Simulation summary

NiAuIn (Imma), +3% uniaxial strain along [010], other dimensions held | GGA-PBEsol | average DOS within approximately ±0.2 eV of the Fermi level 0.441 states/eV per atom | energy difference ΔE with respect to the unstrained lattice 6.576 meV per atom | uniaxial stress (+ tensile, − compressive) 3.893 GPa
tetragonal Ca2 N1 Sn1 Zn1 (P4/mmm, No. 123) | TM | average DOS within approximately ±0.2 eV of the Fermi level 0.358 states/eV per atom
rhombohedral Lu2 S1 Te1 (R3m, No. 160), using the Sc₂TeS cell parameters | GGA-PBEsol | average DOS within approximately ±0.2 eV of the Fermi level 0.118 states/eV per atom
tetragonal Au1 Cu2 Zn1 (P4/mmm, No. 123) | optB88-vdW | average DOS within approximately ±0.2 eV of the Fermi level 0.290 states/eV per atom | ⟨v_F⟩ 10.72 10⁵ m/s
monoclinic C4 Ca3 Co1 (C2/m, No. 12), biaxial ε_∥ = -0.5%, (100) plane | r²SCAN | average DOS within approximately ±0.2 eV of the Fermi level 0.306 states/eV per atom | energy difference ΔE with respect to the unstrained lattice 0.192 meV per atom | mean biaxial stress (tension positive) -0.434 GPa
tetragonal Ge2 N1 Sc2 Y2 (I4/mmm, No. 139) | r²SCAN | average DOS within approximately ±0.2 eV of the Fermi level 0.801 states/eV per atom
trigonal C1 Mo1 N1 Ta1 (P3̄m1, No. 164) | rSCAN | average DOS within approximately ±0.2 eV of the Fermi level 0.231 states/eV per atom
Ga2Al2N3As (P3m1), +2% biaxial strain in the (0001) plane | optB88-vdW | average DOS within approximately ±0.2 eV of the Fermi level 0.087 states/eV per atom